Calculated properties

Crystal & System & Method & Remark & Result \\
\hline
Ge dangling bond (backed by two O and one Ge) with added OH near the interface of GeO2 on Ge(001) (model 2) & 1.2 Å into the amorphous GeO2 from interface 1 & HSE06 & one site in one model; the site was built around H, so may be tight; a lower structure may be missing; not checked against measurements & binding energy (positive if bound) relative to a free OH radical (charge 0 before and after) 4.20 eV; binding energy (positive if bound) relative to a free OH radical (Fermi level at the VBM of Ge) 3.59 eV; binding energy (positive if bound) relative to a free OH radical (Fermi level at mid-gap of Ge) 3.92 eV; binding energy (positive if bound) relative to a free OH radical (Fermi level at the CBM of Ge) 3.92 eV \\
Ge dangling bond (backed by two Si and one Ge) with added OH near the interface of SiO2 on relaxed Si0.25Ge0.75(001) & 1.4 Å into the Si0.25Ge0.75 from interface 1 & HSE06 & one site in one model; the site was built around H, so may be tight; a lower structure may be missing; its depth differs with its charge; not checked against measurements & binding energy (positive if bound) relative to a free OH radical (charge 0 before and after) 3.48 eV; binding energy (positive if bound) relative to a free OH radical (Fermi level at the VBM of Si0.25Ge0.75) 3.48 eV; binding energy (positive if bound) relative to a free OH radical (Fermi level at mid-gap of Si0.25Ge0.75) 3.48 eV; binding energy (positive if bound) relative to a free OH radical (Fermi level at the CBM of Si0.25Ge0.75) 3.16 eV \\